r²SCAN gives an isolated 1.28 nm thick (0001) slab of CW [P-6m2] (conduction along [11-20] at 300 K, ordered array of 6.8 hydrogen adatoms per nm² on the upper face of 9 atomic layers ending in tungsten on both sides) (remark: not checked against measurements) a Sharvin conductance per unit width with EF shifted by -0.2 eV of 6.26 G₀/nm, a Sharvin conductance per unit width with EF shifted by -0.1 eV of 6.15 G₀/nm, a Sharvin conductance per unit width with EF shifted by +0.1 eV of 6.44 G₀/nm and a Sharvin conductance per unit width with EF shifted by +0.2 eV of 6.68 G₀/nm.

GGA-PBEsol gives B at the Σ19 (116)[1-10] symmetric tilt grain boundary in bcc W (1.62 solute atoms per nm²) (remark: the same calculation in r2SCAN missed its lab check) an E_seg at the most stable site (reference: most stable site in bulk W, negative = bound) of -4.00 eV.

HSE06 on r2SCAN geometries predicts that an O atom (bonded to 3 Ga; 2.69 Å from the defect) at an O vacancy with one H 2.5 Å away (charge -1; as H on metal; the missing O was bonded to 1 Ga and 2 Zn; the metals nearest to the vacant site are Ga at 1.6 Å, Zn at 1.7 Å, Zn at 2.2 Å, Ga at 2.9 Å and Ga at 3.3 Å) in amorphous Ga-Zn oxide (Ga:Zn = 1:1) (remark: such values missed their lab check; a learned potential made the glass; metals trap two of the electrons) has an oxygen-17 quadrupolar coupling C_Q of 4.78 MHz.

binary-encounter-Bethe (BEB) theory on G0W0 levels//ωB97X-D3(BJ) predicts that gaseous SnI (name: tin monoiodide) (remark: not checked against measurements) has a peak position of the electron-impact ionization cross section of 46 eV.

DD-PBE0 on r2SCAN geometries gives interstitial W in amorphous Ga2O3 (EF halfway between the valence and conduction band edges) (remark: not checked against measurements; a learned potential made the glass; a higher charge may be more stable; charge or spin leaves the guest in some cells) a thermodynamically stable charge state of 5 e.

rev-vdW-DF2 gives the reaction Hf(NH3)Cp2Cl2* → HfCp2Cl2* + NH3* on Hf/N-terminated HfN(100) (remark: this method puts whole depositions too far uphill) a ΔE_rxn (species adsorbed separately) of -0.96 eV.

ωB97X-D3(BJ) gives the TS for the homogeneous vapor-phase exchange of ligands that converts RuOF4 and BCl3 into RuOClF3 and BCl2F (on the singlet surface) a magnitude of the imaginary vibrational frequency of 156 cm⁻¹ and a Hirshfeld charge of the first reactant fragment of 0.11 e.

r2SCAN on HSE06 geometries gives Se substituting for N in 2H-AlN (charge 0, spin 1/2, about Cs symmetry, nucleus: N with 4 Al at 1.88 to 1.89 Å, 1.89 Å from the atom with the most spin) (remark: in a test radical the isotropic part was over 25% off the all-electron value) a ¹⁴N isotropic hyperfine coupling constant of 25.7 MHz and an axial part b of the ¹⁴N hyperfine interaction (A∥ = a_iso + 2b) of 1.30 MHz.

r2SCAN molecular dynamics predicts that the recoil ejection of Br from the surface of initially clean Al(110) with 8.9 Br atoms added per nm² (momentum imparted along the outward normal to the topmost atom, Br, held to the surface by 1 Br-Al bond, 0.90 nm² surface cell at 0 K) (remark: this method missed its lab check on differences between elements' cohesive energies) has an ejection threshold energy, Br leaving as Br3Al of 2.64 eV.

HSE06-D3(BJ)//r2SCAN+rVV10 predicts that the reaction Hf(C2H5)3* + F* → Hf vacancy + HfF(C2H5)3(g) at a top Hf atom (originally bonded to 6 F) on HfF4(-111) facet (lateral cell area of 1.78 nm²) (remark: not checked against measurements) has an energy to desorb the etch product of 2.34 eV.

r2SCAN on r2SCAN+rVV10 geometries gives a C atom (bonded to N and 3 C) of intact adsorbed Ta(NtBu)(NEt2)3 on bare Mo(110) surface (surface coverage 0.65 nm⁻²) a ground-state q_Bader(C) of 0.41 e, a Bader charge on C in the core-hole state, including the charge of the hole of -0.64 e and a ΔN_Bader of the adsorbate (core-hole state minus ground state, overestimates charge transfer) of 0.64.

optB86b-vdW gives a 4-layer MoSe2 homostructure with AbA CaC AbA BaB interlayer registry (stacking listed bottom to top, anions in uppercase) (remark: not checked against measurements; sensitive to the choice of valence shells) a binding energy per interface between layers of 25.09 meV/Å².

RPBE on r2SCAN geometries gives an extra Re atom in amorphous TaB2 (relaxed from the largest voids, mean over sites) (remark: not checked against measurements; a learned potential made the glass; the glass settled further at some sites) a dissolution energy relative to bulk Re of 0.22 eV.

rev-vdW-DF2 gives the elementary step Ir(CH2CHCH2)* + * → Ir* + CH2CHCH2* on Ir(100) (remark: this method missed its lab check; an earlier saddle may be higher) an activation energy (Ea) relative to the adsorbed reactant state of 0.48 eV.

r2SCAN+rVV10 gives a gain peak (mostly the O-H stretch of weakly hydrogen-bonded OH bonded to Si) in the infrared difference spectrum (after less before, reacting groups only, field normal to the surface, 20 cm-1 line width) of the step O-H* + SiMe3Cl → O-SiMe3* + HCl on amorphous SiO2 with 4.1 OH/nm² (lateral cell size 1.5 nm²) (remark: such values missed their lab check in r2SCAN+rVV10; one small patch, and a learned potential made the glass; the product may have lower forms) a harmonic frequency ω of 3780 cm⁻¹.

LAK ΔSCF on r2SCAN geometries predicts that an O atom (neighbours Zn at 1.88 Å (which has 4 O), Zn at 1.92 Å (4 O), In at 2.27 Å (6 O), Zn at 2.47 Å (4 O); 2.57 Å from the defect) at an O vacancy with one H 2.9 Å away (charge -1; as H on metal; the missing O was bonded to 4 Zn; the metals nearest to the vacant site are Zn at 1.1 Å, Zn at 1.6 Å, Zn at 2.2 Å, Zn at 3.2 Å and Zn at 3.3 Å) in a-InGaZnO (In:Ga:Zn = 1:1:4) (remark: not checked against measurements; a learned potential made the glass; metals trap two of the electrons, and in HSE06 such forms are almost never as stable as charge +1; includes a lasting rearrangement of the glass; without the cell's charged background, about 0.2 eV higher per unit of positive charge) has an O 1s core-level shift (CLS) from the mean O binding energy in the pristine film of -0.86 eV.

ωB97M-V//ωB97X-D3(BJ) gives the gas-phase dissociation W(CO)4(PMe3)⁻ → W(CO)3(PMe3)⁻ + CO (remark: not checked against measurements) a reaction energy for dissociation at 0 K of 2.18 eV.

DD-r2SCAN predicts that Os on Ti's site in rutile TiO2 [P42/mnm] (net spin 1 μB at charge -1 and 0 μB at charge -2) (remark: the spin is unsure; depends on the cell's size; the host also self-traps holes; such values missed their lab check) has a vertical photoluminescence energy for hole capture at charge -2 of 2.60 eV.

LAK on r2SCAN geometries predicts that a Zn atom (bonded to 5 O; to 4 O without the defect; 3.92 Å from the defect) at an O vacancy with one H 3.9 Å away (charge -1; as H on metal; the missing O was bonded to 1 In and 3 Zn; the metals nearest to the vacant site are In at 1.7 Å, Zn at 1.8 Å, In at 2.4 Å, In at 2.5 Å and Zn at 3.2 Å) in a-In-Zn-O (cation ratio In:Zn = 1:2) (remark: such values missed their lab check; a learned potential made the glass; it may ionize in a larger cell; metals trap two of the electrons, and in HSE06 such forms are almost never as stable as charge +1; includes a lasting rearrangement of the glass) has a C_Q (e²qQ/h) of ⁶⁷Zn of 22.6 MHz.

HSE predicts that the complex formed by interstitial O and Ti substituting for Zr in m-O2Zr (most stable configuration of each charge state) (remark: the supercell may bias an open shell's anisotropy; not checked against measurements) has a (+1/0) charge transition level above the VBM at -1.5% hydrostatic volume change of 1.296 eV, a (+1/0) charge transition level above the VBM at +1.5% hydrostatic volume change of 1.306 eV, a thermodynamic transition level ε(+1/0) relative to the valence band maximum under -2% biaxial strain in the (001) plane of 1.256 eV, a thermodynamic transition level ε(+1/0) relative to the valence band maximum under +2% biaxial strain in the (001) plane of 1.319 eV, a (+1/0) charge transition level above the VBM at -1% strain under uniaxial stress along [100] of 1.319 eV and a (+1/0) charge transition level above the VBM at +1% strain under uniaxial stress along [100] of 1.270 eV.

r²SCAN predicts that an O atom (bonded to 3 Ga; 3.51 Å from the defect) at an O vacancy with one H 2.4 Å away (charge -1; as H on metal; the missing O was bonded to 4 Ga; the metals nearest to the vacant site are Ga at 1.2 Å, Ga at 1.5 Å, Ga at 3.2 Å, Ga at 3.4 Å and Ga at 3.4 Å) in amorphous-phase Ga2O3 (remark: such values missed their lab check; a learned potential made the glass; metals trap two of the electrons) has an oxygen-17 quadrupolar coupling C_Q of 4.13 MHz and an EFG tensor asymmetry of 0.24.

RPBE + Boltzmann transport predicts that Pt2W [Immm] (remark: the same calculation in r2SCAN missed its lab check) has a ρph along the a axis at 295 K of 9.86 μΩ cm, an electrical resistivity due to phonon scattering at 295 K, current along b of 20.9 μΩ cm, a phonon-limited electrical resistivity along c at 295 K of 38.7 μΩ cm and a direction-averaged phonon-limited resistivity at 295 K of 17.1 μΩ cm.

r2SCAN with half a core hole predicts that an O atom (neighbours Ga at 1.90 Å (which has 4 O), In at 2.11 Å (5 O), In at 2.21 Å (6 O), Zn at 2.25 Å (5 O); 3.72 Å from the defect) at an O vacancy (charge 0; the missing O was bonded to 2 In, 1 Ga and 1 Zn; nearest metals Ga at 2.2 Å, Zn at 2.2 Å, In at 2.3 Å, In at 2.6 Å and In at 3.0 Å) in a-InGaZnO (In:Ga:Zn = 2:1:1) (remark: such values missed their lab check; a learned potential made the glass; includes a lasting rearrangement of the glass) has an O K-edge NEXAFS onset shift referenced to the same atom without the defect of 0.39 eV and an O K-edge XAS centroid shift vs. the same atom in the defect-free structure of -0.08 eV.

rev-vdW-DF2 gives the surface reaction AlCl3(ads) → AlCl2(ads) + Cl(ads) on Al/Ir-terminated IrAl(110) initially covered with CH2CHCH2 at 2.9 per nm² (simulation cell of 1.02 nm² in the surface plane) (remark: this method missed its lab check on clean surfaces' barriers; the saddle has no imaginary mode on a rigid slab) an activation energy (Ea) relative to the adsorbed reactant state of 0.50 eV and an energy of the activated complex relative to the reactant in the gas phase of -1.98 eV.

HSE gives an interface-adjacent O vacancy for o-Hf0.5Zr0.5O2(100) on a-Al2O3 (in orthorhombic Hf0.5Zr0.5O2, 3.3 Å from interface 1, at a mixed 1Hf/2Zr coordinated site) (remark: one site in one model; this method missed its lab check) a Fermi level above the amorphous Al2O3 VBM at which charge states +1 and 0 have equal formation energy of 4.02 eV, an Ec − E(+1/0), amorphous Al2O3 of 1.42 eV, an E(0/-2) − Ev, orthorhombic Hf0.5Zr0.5O2 of 5.18 eV, a (0/-2) charge transition level relative to the o-Hf0.5Zr0.5O2 CBM, measured downward of 0.39 eV, a Fermi level above the amorphous Al2O3 VBM at which charge states 0 and -2 have equal formation energy of 4.92 eV and an Ec − E(0/-2), amorphous Al2O3 of 0.52 eV.

RPBE on rescaled r2SCAN geometries gives an isolated 1.95 nm thick (100) slab of SiTi [Pnma] (24-atomic-layer slab, Ti-terminated on both sides, unrelaxed spacing of 0.86 Å to the subsurface Si layer) a N(EF) of 0.390 states/(eV atom).

HSE06 on r2SCAN geometries gives a Zn atom (bonded to 4 O; 3.93 Å from the defect) at an O vacancy holding two H (charge 0; as two H on metals; the missing O was bonded to 4 Zn; nearest metals Zn at 1.6 Å, Zn at 2.1 Å, Zn at 2.1 Å, Zn at 2.7 Å and Zn at 3.5 Å) in a-Ga-Zn-O (cation ratio Ga:Zn = 1:5) (remark: such values missed their lab check; a learned potential made the glass; includes a lasting rearrangement of the glass) a C_Q (e²qQ/h) of ⁶⁷Zn of -24.2 MHz.

binary-encounter-Bethe (BEB) theory on G0W0 levels//ωB97X-D3(BJ) predicts that gaseous Mg(vinyl)Cl (name: chloro(vinyl)magnesium) (remark: not checked against measurements) has a total electron ionization cross section at 100 eV of 11.0 Å², a total electron ionization cross section at 200 eV of 8.34 Å², a total electron ionization cross section at 500 eV of 4.72 Å² and a total electron ionization cross section at 1000 eV of 2.81 Å².

HSE predicts that Cd on Al's site in α-Al2O3 [R-3c] (charge 0, spin 1/2, about C1 symmetry, nucleus: O with 3 Al at 1.82 to 1.95 Å and 1 Cd at 2.23 Å, 2.67 Å from the atom with the most spin) has a ¹⁷O A-tensor eigenvalue of smallest magnitude of 5.26 MHz, an intermediate-magnitude principal value of the ¹⁷O hyperfine tensor of 5.47 MHz, a ¹⁷O A-tensor eigenvalue of largest magnitude of -23.3 MHz and an A_iso^core(¹⁷O) of 7.79 MHz.

HSE06 on r2SCAN geometries predicts that an O atom (bonded to 1 Ga and 2 Zn at 1.82 to 1.94 Å) in a-Ga-Zn-O (cation ratio Ga:Zn = 5:1) (pristine, quenched model 7) (remark: such values missed their lab check; a learned potential made the glass) has an oxygen-17 quadrupolar coupling C_Q of 4.90 MHz.

HISS + transition-state theory with a kT/h prefactor gives the oxygen vacancy near the interface between Al2O3 and As-terminated In0.5Ga0.5As(001) (5.2 Å into the amorphous Al2O3 from interface 1, the upper As-terminated (001) face of In0.5Ga0.5As against Al2O3, total charge 0, reaction: the O vacancy + H2 → 2 H on its cations) (remark: one path at one site in one model; not checked against measurements) a common logarithm of the forward rate coefficient in s⁻¹, with zero-point correction, at 125 °C of 7.5, a common logarithm of the forward rate coefficient in s⁻¹, with zero-point correction, at 400 °C of 9.9, a log10(k_rev/s⁻¹) with zero-point energy correction at 125 °C of -12.8 and a log10(k_rev/s⁻¹) with zero-point energy correction at 400 °C of -2.1.

one-shot HSE06 on r2SCAN+rVV10 orbitals and geometries gives a free-standing (111) film of 6 cation layers cut from polar orthorhombic (Pca21) HfO2 (polar axis c, with 1 × (OH⁻ added on the positive face and H⁺ added on the negative face), doped with 2 Al for Hf and 1 O vacancy per 45 Å² cell, dopants in the outermost cation layer at the polarization's negative face) (remark: not checked against measurements; includes a lasting rearrangement of the host) an E_sol(Al) w.r.t. α-Al₂O₃ and monoclinic HfO2 of 0.563 eV per Al.